Mg<sub>4</sub>Pt<sub>2</sub>PdAu in R-3m by SOGGA11 → formation energy -0.7 eV/atom
Pb3SnS2Se2 in Pmm2 by DFT-HSE06 (remark: doubtful: it includes the strain energy of another functional's geometry) → formation energy -0.5 eV/atom
W6Os7 in R-3m by DFT (LDA) (remark: doubtful: it includes the strain energy of another functional's geometry) → formation energy 0.2 eV/atom
Ge2SnSSe2 in C2, C2 order with 50% unlike pairs by DFT (LDA) (remark: doubtful: it relaxed to a cell whose proportions differ from the given one's by over 8%) → formation energy -0.3 eV/atom
Al<sub>2</sub>Hf<sub>2</sub>O<sub>7</sub> in C2/m by DFT-HSE06 → formation energy -3.2 eV/atom
Ta<sub>2</sub>Co<sub>5</sub>NiAl<sub>4</sub> in I4/mmm by r²SCAN+rVV10 → formation energy -0.4 eV/atom
Sn5SSe3Te in I4mm by DFT-HSE06 → formation energy -0.3 eV/atom
CaNbNO<sub>2</sub> in I4/mcm by GAM → formation energy -1.8 eV/atom